First-principles data

According to rVV10, triclinic C12H8N2Te4 (space group P-1) (+2% biaxial strain in the (001) plane) has a volume of 13.5 Å³/atom.